RPBE//r2SCAN+rVV10 gives the reaction O-H* + Hf(NEt2)4 → O-Hf(NEt2)3* + HNEt2 (first ligand exchange) on hydroxylated monoclinic HfO2(-111), with 2.3 terminal OH and 2.3 bridging OH per nm² (1.31 nm² cell) (remark: r2SCAN+rVV10 missed its lab check on barriers; crowded by its periodic images; includes a rearrangement after desorption) an overall barrier (largest rise from any state to a later one, desorption included) of 1.33 eV.